First-principles data

monoclinic Sc5HfAs6 [No. 12] by DFT-r2SCAN → mean atoms-in-molecules (AIM) basin volume for Sc 11.0 Å^3, mean atoms-in-molecules (AIM) basin volume for Hf 14.1 Å^3, mean atoms-in-molecules (AIM) basin volume for As 29.1 Å^3
tetragonal ScTaCoRu [No. 99] by DFT-r2SCAN → mean atoms-in-molecules (AIM) basin volume for Sc 10.4 Å^3, mean atoms-in-molecules (AIM) basin volume for Ta 14.1 Å^3, mean atoms-in-molecules (AIM) basin volume for Co 17.2 Å^3, mean atoms-in-molecules (AIM) basin volume for Ru 20.9 Å^3
triclinic Ag9Ge2O8(NO3) [No. 1] by DFT-r2SCAN → mean atoms-in-molecules (AIM) basin volume for Ag 18.8 Å^3, mean atoms-in-molecules (AIM) basin volume for Ge 7.7 Å^3, mean atoms-in-molecules (AIM) basin volume for N 5.7 Å^3, mean atoms-in-molecules (AIM) basin volume for O 12.8 Å^3
tetragonal BaPdSnGe2 [No. 107] by DFT-r2SCAN → mean atoms-in-molecules (AIM) basin volume for Ba 25.9 Å^3, mean atoms-in-molecules (AIM) basin volume for Pd 22.2 Å^3, mean atoms-in-molecules (AIM) basin volume for Sn 26.4 Å^3, mean atoms-in-molecules (AIM) basin volume for Ge 21.9 Å^3
cubic MgMn2Te4 [No. 227] by r2SCAN+rVV10 → mean atoms-in-molecules (AIM) basin volume for Mg 7.6 Å^3, mean atoms-in-molecules (AIM) basin volume for Mn 13.2 Å^3, mean atoms-in-molecules (AIM) basin volume for Te 41.6 Å^3
monoclinic Ni8In2Sb [No. 12] by DFT-r2SCAN → mean atoms-in-molecules (AIM) basin volume for Ni 11.9 Å^3, mean atoms-in-molecules (AIM) basin volume for In 15.1 Å^3, mean atoms-in-molecules (AIM) basin volume for Sb 16.6 Å^3
monoclinic Pd3Pt2In4 [No. 12] by DFT-r2SCAN → mean atoms-in-molecules (AIM) basin volume for Pd 17.6 Å^3, mean atoms-in-molecules (AIM) basin volume for Pt 20.9 Å^3, mean atoms-in-molecules (AIM) basin volume for In 15.3 Å^3
monoclinic Sr2ErRuO6 [No. 14] by DFT-r2SCAN → mean atoms-in-molecules (AIM) basin volume for Sr 16.4 Å^3, mean atoms-in-molecules (AIM) basin volume for Er 12.1 Å^3, mean atoms-in-molecules (AIM) basin volume for Ru 9.7 Å^3, mean atoms-in-molecules (AIM) basin volume for O 13.4 Å^3
rhombohedral Y3Pd8Zn [No. 160] by DFT-r2SCAN → mean atoms-in-molecules (AIM) basin volume for Y 15.4 Å^3, mean atoms-in-molecules (AIM) basin volume for Pd 19.3 Å^3, mean atoms-in-molecules (AIM) basin volume for Zn 17.1 Å^3
monoclinic La2AlGe [No. 11] by DFT-r2SCAN → mean atoms-in-molecules (AIM) basin volume for La 26.9 Å^3, mean atoms-in-molecules (AIM) basin volume for Al 25.6 Å^3, mean atoms-in-molecules (AIM) basin volume for Ge 33.5 Å^3
cubic Rb2CuFeCl6 [No. 225] by r2SCAN+U → mean atoms-in-molecules (AIM) basin volume for Rb 26.3 Å^3, mean atoms-in-molecules (AIM) basin volume for Cu 11.7 Å^3, mean atoms-in-molecules (AIM) basin volume for Fe 9.7 Å^3, mean atoms-in-molecules (AIM) basin volume for Cl 27.7 Å^3
monoclinic PaPu2F12 [No. 12] by r2SCAN+U → mean atoms-in-molecules (AIM) basin volume for Pa 13.7 Å^3, mean atoms-in-molecules (AIM) basin volume for Pu 16.6 Å^3, mean atoms-in-molecules (AIM) basin volume for F 14.6 Å^3